Simulation summary

With PBE0-D3(BJ), we obtain for the gas-phase reaction SeH(iBu) → Se + isobutane (remark: not checked against measurements) a molar enthalpy of reaction, Δ_rH_m, at 298 K of 160.7 kJ/mol and a ΔS of reaction at T = 298 K and p = 1 bar of 108 J/(mol K).

Calculations on the gas-phase reaction Al(CH3CH(CH2)CH3)2(CH3O) → Al(CH3O) + CH3CH(CH3)CH2CH2CH(CH3)CH3 with CCSD(T)//PBE0-D3(BJ) (remark: not checked against measurements) yield a 298 K enthalpy of reaction of 75.7 kJ/mol.

Calculations on the ligand-exchange pathway from SiCl(CH3)3 + AlH3 to SiHCl(CH3)2 + AlH2(CH3) in the gas phase with PW6B95-D3(BJ)//ωB97X-D3(BJ) (remark: not checked against measurements) yield a H(products) − H(reactants) at 298 K of 6.2 kJ/mol.

With PBE0-D3(BJ), we obtain for the gas-phase reaction AlH2(CH3) → AlH(CH2) + H2 (remark: not checked against measurements) a 298 K enthalpy of reaction of 280.0 kJ/mol and a molar reaction entropy at 298 K, 1 bar of 109 J/(mol K).

Calculations on the gas-phase reaction Zn(C2H5)(acac) → Zn(acac) + C2H5 (acac: acetylacetonate) with RPBE//PBE0-D3(BJ) (remark: not checked against measurements) yield a 298 K enthalpy of reaction of 246.2 kJ/mol.

With PW6B95-D3(BJ)//ωB97X-D3(BJ), we obtain for the gas-phase oxidative addition Rh(C2H4)(acac) + CH3CH2I → Rh(C2H4)(C2H5)(acac)I (acac: acetylacetonate) (remark: the same calculation in ωB97M-V missed its lab check on transition metals' reaction enthalpies) a H(products) − H(reactants) at 298 K of -143.0 kJ/mol.

Calculations on the gas-phase reaction Si2Cl6 → SiCl2SiCl3 + Cl with r2SCAN+rVV10//PBE0-D3(BJ) (remark: not checked against measurements) yield a 298 K enthalpy of reaction of 437.9 kJ/mol.

With ωB97M(2)//PBE0-D3(BJ), we obtain for the gas-phase reaction Rh(MeCp)(C2H4)2 + H2 → RhH(C2H4)2 + MeCpH (remark: not checked against measurements; far from the other functionals) a molar enthalpy of reaction, Δ_rH_m, at 298 K of 206.1 kJ/mol.

With ωB97M(2)//PBE0-D3(BJ), we obtain for the gas-phase reaction Hf(NMe2)3(OiPr) → Hf(NMe2)3(OH) + propene (remark: not checked against measurements) a molar enthalpy of reaction, Δ_rH_m, at 298 K of 73.3 kJ/mol.

With r2SCAN-D4//ωB97X-D3(BJ), we obtain for the gas-phase reaction between MoO2Br2 and HI yielding the addition product MoO(OH)Br2I (remark: not checked against measurements) a H(products) − H(reactants) at 298 K of 1.0 kJ/mol.

With PBE0-D3(BJ)//ωB97X-D3(BJ), we obtain for the ligand-exchange pathway from ZrF4 + Al(CH3)2Cl to ZrClF3 + Al(CH3)2F in the gas phase (remark: not checked against measurements) a H(products) − H(reactants) at 298 K of 1.1 kJ/mol.

Calculations on the gas-phase reaction AlH2(MeCp) → AlH3 + cyclo[C(CH2)CHCHCHCH] with optB88-vdW//PBE0-D3(BJ) (remark: the same calculation in ωB97M-V missed its lab check) yield a 298 K enthalpy of reaction of 178.2 kJ/mol.